Calculated properties

With r²SCAN, we obtain for HfFe4Si2 (Pnnm) a magnetic moment per atom of 0.00 Bohr magnetons per atom.
Calculations on Sn2GeTe3 (P-3m1) with r²SCAN+rVV10 yield an E_above_hull of 21 meV/atom, a cohesive energy of the solid of 3.27 eV per atom, a crystal density of 6.46 g/cm^3 and a heat of formation with spin-orbit effects included of -0.180 eV per atom.